First-principles data

## wurtzite ZnO doped with 8.33% Sr on the cation sites, σ = 0, Zn₄₄Sr₄O₄₈ SQS (one configuration), lowest path found for P reversal of 48 f.u., no constraint on the path
GGA-PBEsol results
remark: not checked against measurements
polarization switching barrier: 47.8 meV per formula unit

## amorphous indium gallium zinc oxide with an atomic ratio of In:Ga:Zn = 3:1:2, Zn atom (bonded to 4 O; 3.45 Å from the defect) at an O vacancy holding one H (charge +1; as H on metal; the missing O was bonded to 2 In and 1 Ga; nearest metals Ga at 1.8 Å, In at 2.2 Å, In at 2.4 Å, Ga at 3.4 Å and Zn at 3.5 Å)
r²SCAN results
remark: such values missed their lab check; a learned potential made the glass
⁶⁷Zn C_Q: 10.6 MHz
quadrupolar asymmetry: 0.86

## O_i in a-In-Ga-O (In:Ga = 3:1), at a site where it rests at charge 0 as a peroxide ion, with O bonded to In at 2.12 Å, In at 2.13 Å, In at 2.63 Å, and O bonded to In at 2.16 Å, In at 2.41 Å, In at 2.54 Å
HISS results
remark: a learned potential made the glass; not checked against measurements, and a related check on crystals missed; one site in one model
(−2/0) thermodynamic transition level below the conduction band edge: 0.92 eV
(−2/0) thermodynamic transition level above the valence band edge: 2.22 eV

## Al-adsorbed fcc Rh(111), 1 Al atom per simulation cell, surface unit cell of area 100 Å²
r²SCAN results
remark: not checked against measurements
fraction of reflected electrons with conserved in-plane wavevector: 0.71
fraction of electrons undergoing interband reflection: 0.37

## dissociative attachment process e + SiH₂Cl → Cl + SiH₂⁻ in the gas phase
PBE0-D3(BJ)//ωB97X-D3(BJ) results
remark: not checked against measurements
0 K thermochemical threshold energy: 2.64 eV

## gas-phase reaction Ni(CH2CHCH2)2 → Ni(CH2CHCH2) + CH2CHCH2
RPBE//PBE0-D3(BJ) results
remark: not checked against measurements
ΔrH(298 K): 303.6 kJ/mol

## non-crystalline SiO₂, one triplet O2 molecule, at rest in the lowest-energy site of one cell, centered 3.03 Å from the nearest atom of the pristine glass, shortest O–O contact 3.00 Å
r2SCAN+rVV10 results
remark: a learned potential made the glass; the search can miss sites where the gas takes an electron or reacts
highest harmonic eigenfrequency of the guest with the glass immobilised: 1630 cm⁻¹
2nd highest guest harmonic frequency in the frozen-host approximation: 110 cm⁻¹
ω_harm of the guest (3rd highest mode, fixed host): 100 cm⁻¹
ω_harm of the guest (4th highest mode, fixed host): 70 cm⁻¹
ω_harm of the guest (5th highest mode, fixed host): 50 cm⁻¹

## hydroxylated monoclinic HfO2(-111), with 2.3 terminal OH and 2.3 bridging OH per nm², then modified (OH replaced by Cl: 0.8 per nm²), recoil ejection of Cl from the surface, single recoil event of 6.254 eV, outermost Cl knocked outward at 0° to the surface normal, 3 Cl-Hf bonds to the substrate, 1.31 nm² supercell at 0 K
r2SCAN molecular dynamics results
remark: the fragment may still share charge with the slab where its flight was stopped
restoring force on Cl at 8.8 fs: 1.51 eV/Å
restoring force on Cl at 19.3 fs: 1.46 eV/Å
restoring force on Cl at 28.3 fs: 1.17 eV/Å
restoring force on Cl at 38.8 fs: 0.87 eV/Å
restoring force on Cl at 50.8 fs: 0.69 eV/Å

## CHCH(C)O adsorbate on Mo(111)
rev-vdW-DF2 results
q_ads (Bader): -2.29 e
change in work function due to adsorption of one adsorbate per 1.2 nm²: -0.08 eV
highest adsorbate normal-mode frequency (harmonic approximation): 2939 cm⁻¹

## In-doped 3C-SiC (F-43m, 7.6×10²⁰ cm⁻³, 1.56% of C sites substituted), without spin-orbit coupling, periodic arrangement of neutral dopant atoms, undoped bulk r2SCAN cell dimensions
r²SCAN results
remark: not checked against measurements
calculated dopant-induced band-gap change ΔEg between host-derived band edges: 0.122 eV

## the transition state for diffusion of F into the Si-terminated C54-TiSi2(111) surface, axes a < b < c, the most weakly bound atom of an adsorbed layer of 4.4 F atoms/nm² (3 per cell), with the others left on the surface, between its most stable site on the surface and that up to 2.15 Å deep
rev-vdW-DF2 results
remark: the clean surface is partly reconstructed; the saddle leads to a state with another adatom moved
height of the fluorine atom over the uppermost atoms of the pristine surface: -1.71 Å
distance between F and the closest Ti atom: 1.98 Å
distance between F and the closest Si atom: 1.99 Å
r(F···F) to the closest other F in the layer: 4.49 Å
Bader charge on F: -0.90 e

## a rearranged form of amorphous Si3N4 with NH2 and NH, after replacing 1.7 NH2 per nm² by Br, 1.16 nm² cell
r2SCAN+rVV10 results
remark: from a provisional projection; one patch of a glass that a learned potential made
baseline mean ICOHP per surviving Si–N back bond, prior to modification, surface Si that goes on to bond 1 added Br: -7.89 eV
final-state average ICOHP of the unbroken back bonds to N of surface Si atoms having 1 added Br neighbors: -8.01 eV

## amorphous In-Ga-Zn oxide (In:Ga:Zn = 1:2:1), O atom (bonded to 2 Ga and 1 Zn; 2.89 Å from the defect) at interstitial H (charge +1; as a hydroxyl; nearest metals Ga at 2.4 Å, Ga at 2.4 Å, Zn at 2.4 Å, Ga at 2.7 Å and Zn at 2.8 Å)
LAK on r2SCAN geometries results
remark: such values missed their lab check; a learned potential made the glass
¹⁷O quadrupole coupling constant (C_Q): 3.98 MHz

## splitting of surface-bound SiH into adsorbed hydrogen and silicon atoms on Cu(111)
harmonic transition-state theory on RPBE//rev-vdW-DF2 results
log10 of the forward rate constant in s⁻¹ at 200 °C: 7.9
log10 of the forward rate constant in s⁻¹ at 300 °C: 8.8
log10 of the forward rate constant in s⁻¹ at 400 °C: 9.4
base-10 logarithm of the per-site reverse rate constant in s⁻¹ at 300 °C and unit coverages: 11.5

## amorphous Ga-Zn oxide (Ga:Zn = 2:1), O atom (bonded to 2 Ga and 1 Zn; 2.86 Å from the defect) at interstitial H (charge -1; as H on metal; nearest metals Ga at 1.6 Å, Ga at 1.9 Å, Ga at 2.6 Å, Zn at 2.7 Å and Zn at 3.2 Å)
r²SCAN results
remark: not checked against measurements; a learned potential made the glass; usually not the lowest form at this charge; without the cell's charged background, about 0.2 eV higher per unit of positive charge; with the core hole its sign may differ
O 1s binding energy shift in the initial-state approximation, relative to the O mean in the pristine film: 0.31 eV
initial-state ΔBE(O 1s) vs. the same atom without the defect: 0.04 eV

## Nb₅Cu₄Si₄ in No. 87, at the r2SCAN equilibrium geometry
LAK results
vF (Fermi-surface average): 3.73 ×10⁵ m/s

## low-density non-crystalline InGaZnO₄ (mass density 5.24 g/cm³), O atom (bonded to 1 In, 1 Ga and 1 Zn at 1.80 to 2.10 Å), melt-quench model no. 3, without defects
r²SCAN results
remark: such values missed their lab check; a learned potential made the glass
¹⁷O quadrupole coupling constant (C_Q): 5.55 MHz
quadrupolar asymmetry: 0.29

## amorphous indium gallium zinc oxide with an atomic ratio of In:Ga:Zn = 1:3:2, O atom (neighbours Ga at 1.81 Å (which has 4 O), Zn at 1.99 Å (5 O), Zn at 2.03 Å (4 O)), defect-free quenched model 1 in its rearranged, lower-energy state, convolved with a 1 eV broadening function, energy axis calibrated on the observed ZnO peak
r2SCAN with a full core hole results
remark: such values missed their lab check; a learned potential made the glass
O K-edge absorption onset at a cross section of 0.25 Mb: 531.51 eV
normalized first moment of the O K-edge XAS spectrum over 528–548 eV: 538.63 eV
oxygen K-edge absorption peak energy (1st of 3 peaks): 533.7 eV
energy of the 2nd of 3 peaks in the O K-edge XANES: 540.8 eV
position of the 3rd of 3 oxygen K-edge X-ray absorption peaks: 543.1 eV

## anatase (TiO₂), O vacancy neighboring an Al substitutional on Ti (V_O–Al_Ti), ground-state configuration in each charge state
HSE results
remark: not checked against measurements
relaxation volume in charge state +2 with the Fermi level at the valence band maximum: 7.2 Å^3
relaxation volume in charge state +2 with the Fermi level at the conduction band minimum: 6.8 Å^3

## AlN in No. 186, ordered alloy with C substituting for 1 of 8 Al atoms, WZ structure, P3m1 Al₇CN₈ cell, charge state q = 0, tension ∥ [0001], other σij = 0
r²SCAN results
remark: run without spin, though a magnetic state lies lower at the highest stress
transverse strain ε⊥ orthogonal to [2-1-10] and the load under an applied tensile strain of 1%: -0.2 %
transverse strain ε⊥ orthogonal to [2-1-10] and the load under an applied tensile strain of 2.5%: -0.5 %
transverse strain ε⊥ orthogonal to [2-1-10] and the load under an applied tensile strain of 5%: -0.8 %
transverse strain ε⊥ orthogonal to [2-1-10] and the load under an applied tensile strain of 6.2%: -1.0 %
transverse strain ε⊥ orthogonal to [2-1-10] and the load under an applied tensile strain of 7.5%: -1.2 %
transverse strain ε⊥ orthogonal to [2-1-10] and the load under an applied tensile strain of 8.1%: -1.2 %

## the gas-phase dissociative ionization e⁻ + MgH(OMe) → MgH + OCH3⁺ (rearranged) + 2 e⁻
ωB97M-V//ωB97X-D3(BJ) results
remark: not checked against measurements
0 K thermochemical threshold energy: 11.33 eV

## SiMe3(OMe) adsorbed on Si(100)-(2×1), with one Cl on each dimer atom, 0.85 intact molecules per nm²
r2SCAN+rVV10 results
surface distortion energy: 0.00 eV
adsorbate contribution to the deformation energy: 0.00 eV
E_int between the deformed adsorbate and surface: -0.36 eV
nonlocal vdW term of the adsorption energy: -0.25 eV

## an isolated pair of neutral Zr and Mo atoms, lowest electronic state found, classical scattering by the repulsive part of the potential, Mo striking Zr at rest, by laboratory energy
scalar-relativistic r2SCAN results
remark: not checked against measurements
Sn at 205 eV: 457 eV Å²
Sn at 616 eV: 920 eV Å²
Sn at 2052 eV: 1750 eV Å²
Sn at 6155 eV: 2740 eV Å²

## gaseous SeO, name: selenium monoxide
ωB97M-V//ωB97X-D3(BJ) results
adiabatic electron affinity: 1.44 eV

## amorphous In-Ga-Zn oxide (In:Ga:Zn = 5:1:6), O atom (neighbours Zn at 1.98 Å (which has 5 O), In at 2.08 Å (5 O), In at 2.18 Å (6 O), Zn at 2.38 Å (5 O)), defect-free, quenched sample 1, 1 eV broadening, energy scale calibrated to ZnO's measured peak
LAK with a full core hole on r2SCAN geometries results
remark: not checked against measurements; a learned potential made the glass
σ_peak (O K-edge absorption, 1st of 3 peaks): 1.03 Mb
absolute height of the 2nd of 3 peaks in the oxygen K-edge absorption spectrum: 0.70 Mb
O K-edge XAS peak height (absolute cross section, 3rd of 3 peaks): 0.42 Mb

## hexafluoroacetylacetone (enol) adsorbed on bare NiAl(110), 1.08 intact molecules per nm²
rev-vdW-DF2 results
remark: the same calculation in r2SCAN+rVV10 missed its lab check
adsorption energy (negative if bound): -1.34 eV

## gas-phase ion-pair formation e⁻ + HfCp(OH)3 → HfCp(OH)2⁺ + OH⁻ + e⁻
ωB97M-V//ωB97X-D3(BJ) results
remark: not checked against measurements
0 K thermochemical threshold energy: 9.48 eV

## Ag at a (10-12)[1-210] STGB in hcp Ru, occupying Ru lattice sites, 1.46 solutes per nm²
LAK + Landauer transport results
remark: the same calculation in r2SCAN missed its lab check on pure metals' clean boundaries; may not be converged
added area-specific resistance vs. the undoped boundary: 0.005 fΩ m²
RA product: 0.555 fΩ m²
average reflection probability R: 49.2 %
areal Landauer conductance: 0.8876 ×10¹⁵ S/m²

## amorphous In-Ga-Zn oxide (In:Ga:Zn = 1:3:6), O atom (bonded to 1 Ga and 3 Zn; 3.00 Å from the defect) at interstitial H (charge -1; as H on metal; nearest metals Zn at 1.6 Å, Zn at 1.7 Å, Zn at 2.7 Å, Zn at 3.0 Å and Zn at 3.0 Å)
LAK on r2SCAN geometries results
remark: such values missed their lab check; a learned potential made the glass; usually not the lowest form at this charge; the sign means little, as η is near 1
¹⁷O quadrupole coupling constant (C_Q): 1.59 MHz

## Ni3Al in Pm-3m, interstitial F, most stable site, F next to 1 Al and 3 Ni, F taken from HF with release of H2
PBEsol on rescaled r2SCAN geometries results
remark: not checked against measurements; run without spin, though r2SCAN would give the crystal moments
E_sol (no ZPE): 3.84 eV
ZPE-corrected solution energy (ZPE from r2SCAN): 3.81 eV

## wurtzite AlN with 16.7% Zn and 16.7% Zr on the cation sublattice, (0001) growth plane, -2% biaxial strain, disorder represented by a single quasi-random Al₃₂Zn₈Zr₈N₄₈ supercell
GGA-PBEsol results
remark: the same calculation in HSE06 missed its lab check
calculated VBM–CBM gap (counting any defect levels): 1.77 eV

## the gas-phase reaction SiH2(NMe2)2 → SiH(NMe2) + HNMe2
r2SCAN-D4//PBE0-D3(BJ) results
remark: not checked against measurements
ΔH^‡(298 K), single step: 263.4 kJ/mol